Computed values

When Pt2LaSi2 (P4/nmm) is calculated with r2SCAN, the percent change of axes for 1 percent of volume (a) is 0.37 and the percent change of axes for 1 percent of volume (c) is 0.27.